PBEsol gives tetragonal AgZn (P4/mmm, tetragonal) (sheared by +3% between the [110] and [001] axes) an average DOS within approximately ±0.2 eV of the Fermi level of 0.242 states/eV per atom, a mean Fermi velocity ⟨v$_{F}$⟩ of 14.31 10⁵ m/s, a strain energy of 2.403 meV atom⁻¹ and a shear stress σ$_{s}$ of 1.821 GPa. LAK predicts that tetragonal Sr$_{2}$ZrNbO$_{6}$ (P4/mmm, tetragonal) (under 4 GPa) has an average DOS within approximately ±0.2 eV of the Fermi level of 0.228 states/eV per atom. rev-vdW-DF2 gives rhombohedral Hf$_{3}$Te$_{4}$ (R-3m, rhombohedral) (+0.75% (0001) biaxial strain) an average DOS within approximately ±0.2 eV of the Fermi level of 0.764 states/eV per atom. PBEsol gives B2 YCu an average DOS within approximately ±0.2 eV of the Fermi level of 0.582 states/eV per atom, a mean Fermi velocity ⟨v$_{F}$⟩ of 5.840 10⁵ m/s and a T$_{m}$ of 1232 K. Experimentally, it has a melting point of 1220 K (B2). SCAN gives tetragonal ZrNbO$_{4}$ (P-4m2, tetragonal) an average DOS within approximately ±0.2 eV of the Fermi level of 0.650 states/eV per atom. PBEsol gives hexagonal La$_{2}$In (P6$_{3}$/mmc, hexagonal) (constrained to the Gd$_{2}$In lattice) an average DOS within approximately ±0.2 eV of the Fermi level of 1.293 states/eV per atom. PBEsol predicts that rhombohedral TiCu (R-3m, rhombohedral) has an average DOS within approximately ±0.2 eV of the Fermi level of 1.087 states/eV per atom and a mean Fermi velocity ⟨v$_{F}$⟩ of 3.440 10⁵ m/s. PBEsol gives tetragonal Fe$_{4}$SbAs (P4mm, tetragonal) (-1.2% (110) biaxial strain) an average DOS within approximately ±0.2 eV of the Fermi level of 0.932 states/eV per atom, a near-E$_{F}$ spin polarization of -50.16 %, a largest atomic spin magnetic moment of 2.454 Bohr magnetons, a strain energy of 3.413 meV atom⁻¹ and a mean in-plane stress σ$_{∥}$ (positive = tensile) of -3.296 GPa. PBEsol predicts that tetragonal PbTi$_{2}$ZrO$_{6}$ (P4/mmm, tetragonal) has an average DOS within approximately ±0.2 eV of the Fermi level of 0.320 states/eV per atom. PBE gives hexagonal TaVN$_{2}$ (P-6m2, hexagonal) (+2.4% (10-10) biaxial strain) (remark: doubtful) an average DOS within approximately ±0.2 eV of the Fermi level of 0.076 states/eV per atom and a strain energy of 25.29 meV atom⁻¹. PBE gives cubic YAu (Pm-3m, cubic) (constrained to the YCu lattice) an average DOS within approximately ±0.2 eV of the Fermi level of 0.622 states/eV per atom and a mean Fermi velocity ⟨v$_{F}$⟩ of 6.150 10⁵ m/s. r2SCAN+rVV10 gives orthorhombic AlBNP (Pmm2, orthorhombic) an average DOS within approximately ±0.2 eV of the Fermi level of 0.136 states/eV per atom. SCAN gives Au2AlSn (P-6m2) (-2.25% uniaxial strain along [0001]) an average DOS within approximately ±0.2 eV of the Fermi level of 0.271 states/eV per atom, a mean Fermi velocity ⟨v$_{F}$⟩ of 11.39 10⁵ m/s, a strain energy of 5.185 meV atom⁻¹ and a uniaxial normal stress (compression negative) of -3.463 GPa. LDA gives rock-salt ScN (Fm-3m, cubic) (-1.6% [110] uniaxial strain) an average DOS within approximately ±0.2 eV of the Fermi level of 0.036 states/eV per atom, a strain energy of 3.761 meV atom⁻¹ and a uniaxial normal stress (compression negative) of -6.966 GPa. PBEsol predicts that CsCl-type NiTi has an average DOS within approximately ±0.2 eV of the Fermi level of 1.350 states/eV per atom and a mean Fermi velocity ⟨v$_{F}$⟩ of 3.491 10⁵ m/s. LDA predicts that trigonal Ti$_{2}$S$_{3}$Se (P3m1, trigonal) has an average DOS within approximately ±0.2 eV of the Fermi level of 0.261 states/eV per atom. r2SCAN gives trigonal SnPb$_{4}$C$_{3}$Ge$_{2}$ (P3m1, trigonal) an average DOS within approximately ±0.2 eV of the Fermi level of 0.382 states/eV per atom. PBE+D3(BJ) gives monoclinic TaHfSe$_{4}$ (P2/m, monoclinic) an average DOS within approximately ±0.2 eV of the Fermi level of 0.352 states/eV per atom. PBE predicts that rhombohedral Sn$_{3}$CSi (R3m, rhombohedral) has an average DOS within approximately ±0.2 eV of the Fermi level of 0.230 states/eV per atom. SCAN predicts that monoclinic HfTi$_{2}$IrSi$_{4}$ (Pm, monoclinic) (+2.4% biaxial strain parallel to (001), zero out-of-plane strain) has an average DOS within approximately ±0.2 eV of the Fermi level of 0.479 states/eV per atom. PBE gives monoclinic Nb$_{2}$VRe (P2/m, monoclinic) (-1% [010] uniaxial strain) an average DOS within approximately ±0.2 eV of the Fermi level of 0.727 states/eV per atom and a mean Fermi velocity ⟨v$_{F}$⟩ of 5.297 10⁵ m/s. r2SCAN predicts that hexagonal SnP (P6$_{3}$/mmc, hexagonal) (NiAs-type input structure) (remark: doubtful) has an average DOS within approximately ±0.2 eV of the Fermi level of 0.219 states/eV per atom. PBEsol gives Ti2VPt (Fm-3m) an average DOS within approximately ±0.2 eV of the Fermi level of 0.859 states/eV per atom, a mean Fermi velocity ⟨v$_{F}$⟩ of 2.668 10⁵ m/s, a near-E$_{F}$ spin polarization of -58.72 %, a modulus of rigidity (Hill average) of 70.36 GPa, a Young's modulus (Voigt–Reuss–Hill average) of 187.2 GPa and an elastic constant C$_{11}$ of 291.8 GPa. LDA gives cubic SnGe (F-43m, cubic) (+1.5% (001) biaxial strain) an average DOS within approximately ±0.2 eV of the Fermi level of 0.026 states/eV per atom, a strain energy of 3.704 meV atom⁻¹ and a mean in-plane stress σ$_{∥}$ (positive = tensile) of 1.375 GPa. PBE gives trigonal In$_{2}$AlAsSb$_{2}$ (P3m1, trigonal) (+1.6% (0001) biaxial strain) (remark: doubtful) an average DOS within approximately ±0.2 eV of the Fermi level of 0.053 states/eV per atom. PBE predicts that tetragonal LaRhSi$_{3}$ (I4mm, tetragonal) (sheared by +1.2% between the [100] and [001] axes) has an average DOS within approximately ±0.2 eV of the Fermi level of 0.354 states/eV per atom. PBE gives rhombohedral Ni$_{4}$PtSi$_{3}$ (R3, rhombohedral) an average DOS within approximately ±0.2 eV of the Fermi level of 0.490 states/eV per atom. LAK predicts that rhombohedral AgFeO$_{2}$ (R-3m, rhombohedral) has an average DOS within approximately ±0.2 eV of the Fermi level of 0.784 states/eV per atom, a mean Fermi velocity ⟨v$_{F}$⟩ of 1.929 10⁵ m/s, a near-E$_{F}$ spin polarization of 1.93 % and a largest atomic spin magnetic moment of 2.280 Bohr magnetons. PBE+D3 predicts that cubic InTe (Fm-3m, cubic) has an average DOS within approximately ±0.2 eV of the Fermi level of 0.482 states/eV per atom and a mean Fermi velocity ⟨v$_{F}$⟩ of 9.642 10⁵ m/s. rSCAN predicts that cubic ZrN (Fm-3m, cubic) (constrained to the TiN lattice) has an average DOS within approximately ±0.2 eV of the Fermi level of 0.252 states/eV per atom and a mean Fermi velocity ⟨v$_{F}$⟩ of 12.52 10⁵ m/s. PBE predicts that rhombohedral RuNiGe$_{4}$ (R-3m, rhombohedral) (+2% [11-20] uniaxial strain) has an average DOS within approximately ±0.2 eV of the Fermi level of 0.483 states/eV per atom, a strain energy of 1.079 meV atom⁻¹ and a uniaxial normal stress (compression negative) of 0.996 GPa. LDA gives monoclinic Al$_{3}$NPSb (Cm, monoclinic) (+1.5% [100] uniaxial strain) an average DOS within approximately ±0.2 eV of the Fermi level of 0.177 states/eV per atom, a strain energy of 1.896 meV atom⁻¹ and a uniaxial normal stress (compression negative) of 2.189 GPa.